First-principles data

adsorbate-free cubic-phase TaN(100) with structural distortion, surface Ta atom (bonded to 5 N and H, and to C of the adsorbate; 0.7 Å below the adsorbate-free surface's top heavy atom) beside intact adsorbed SiMe3(NHSiMe3), coverage 0.65 per nm²; RPBE ΔSCF on r2SCAN+rVV10 geometries (remark: its lab check passed, but had no case like this; the thin slab distorts; the surface is metastable, as it has a lower form; the slab is probably too thin, so it may be 0.4 eV off; its calibration, in a metal, may not carry over; at best metastable, as a reacted form is lower); Ta 4f7/2 XPS peak position on a Fermi-referenced binding-energy scale calibrated with one measured line 23.73 eV